DFT results

Crystal & Space group & System & Theory & Remark & Total spin moment per cell [μB] \\
\hline
CdZn2Se3 & P3m1 & neutral Cd vacancy (site 1 of 2), 48-atom cell & PBE+D3(BJ) & doubtful & 0.008 \\